crystal & space group & case & method & remark & result \\
\hline
Mg$_{3}$ZnSiGeO$_{8}$ & P3m1 & $\mathrm{V_{O}}^{0}$ (site 3 of 4), 28-atom cell, chemical potentials of the pure elements & DFT (r2SCAN) & doubtful & E$_{form}$ 6.59 eV \\
NiCu$_{2}$Au & P2/m & $\mathrm{Li_{Au}}$, 25% Li doping & DFT (PBE) & - & DOS near E$_{F}$ (about ±0.4 eV) 0.587 states/eV per atom \\
zinc-blende GeC & F-43m & - & AM05 & - & highest Γ-point phonon frequency of the simulation cell 750.0 1/cm \\
ScAlN2 & I41/amd & (001) surface, 8.4 Å film & DFT (PBEsol) & - & E$_{surf}$ 1.55 J m⁻² \\